DFT results

At the r²SCAN+rVV10 level, (001)-oriented polar orthorhombic Hf0.5Zr0.5O2 (space group Pca2_1) between short-circuited titanium-terminated TiN(111) electrodes (8 cation planes thick, ordered alloy, rock-salt TiN strained to fit the film, abrupt single-domain model, polarization counted from cubic fluorite, with 1/2 F added for each outermost cation at its top interface, polarized toward the top interface, at the interface that the polarization points toward) (remark: not checked against measurements; the film reconstructed here) shows a 2D density of O(film)···Ti(electrode) close contacts of 21.5 per nm², a shortest O(film)–Ti(electrode) distance of 2.07 angstrom, an avg. contact length, film O to electrode Ti of 2.17 angstrom, a 2D density of F(film)···Ti(electrode) close contacts of 6.3 per nm², a shortest F(film)–Ti(electrode) distance of 2.09 angstrom and an avg. contact length, film F to electrode Ti of 2.26 angstrom.
According to r²SCAN+rVV10, a short-circuited capacitor of tetragonal P4mm BaTiO3(001) with TiN(001) electrodes (16 cation planes thick, ending in TiO2 below and BaO above, rock-salt TiN strained to fit the film, abrupt single-domain model, polarized away from the top interface, at the interface that the polarization points away from) (remark: not checked against measurements; the electrode is strained by up to 6.1%) has a 2D density of O(film)···Ti(electrode) close contacts of 6.4 per nm², a shortest O(film)–Ti(electrode) distance of 1.81 angstrom, an avg. contact length, film O to electrode Ti of 1.81 angstrom, a 2D density of Ba(film)···Ti(electrode) close contacts of 31.8 per nm², a shortest Ba(film)–Ti(electrode) distance of 3.27 angstrom and an avg. contact length, film Ba to electrode Ti of 3.62 angstrom.
At the r²SCAN+rVV10 level, a shorted capacitor of tetragonal (P4mm) KNbO3 (001) between TiC(001) electrodes (17 cation planes thick, ending in KO, rock-salt TiC strained to fit the film, abrupt single-domain model, at the interface that the polarization points toward) (remark: not checked against measurements; the electrode is strained by up to 8.1%) shows a 2D density of O(film)···Ti(electrode) close contacts of 6.3 per nm², a shortest O(film)–Ti(electrode) distance of 1.93 angstrom, an avg. contact length, film O to electrode Ti of 1.93 angstrom, a 2D density of K(film)···Ti(electrode) close contacts of 31.7 per nm², a shortest K(film)–Ti(electrode) distance of 3.08 angstrom and an avg. contact length, film K to electrode Ti of 3.40 angstrom.
According to r²SCAN+rVV10, (001)-oriented polar orthorhombic HfO2 (space group Pca2_1) between short-circuited titanium-terminated TiN(111) electrodes (4 cation planes thick, rock-salt TiN strained to fit the film, abrupt single-domain model, polarization counted from cubic fluorite, at the interface that the polarization points away from) (remark: not checked against measurements) has a 2D density of O(film)···Ti(electrode) close contacts of 22.9 per nm², a shortest O(film)–Ti(electrode) distance of 2.06 angstrom, an avg. contact length, film O to electrode Ti of 2.16 angstrom, a 2D density of Hf(film)···Ti(electrode) close contacts of 26.7 per nm², a shortest Hf(film)–Ti(electrode) distance of 2.90 angstrom and an avg. contact length, film Hf to electrode Ti of 3.42 angstrom.